crystal	space group	theory	result
Ge$_3$Nb$_2$Zr$_2$	C2/m	DFT-r2SCAN	volume 18.5 Å³ per atom
AgCa$_2$LiP$_2$	P$\bar{6}$m2	LC-ωPBE	volume 19.8 Å³ per atom
Hf$_5$Se$_2$Te$_6$	C2/m	DFT-PBEsol	volume 26.8 Å³ per atom
B$_2$BaGa$_2$O$_7$	Cmcm	RS-DDH	computed band gap 7.31 eV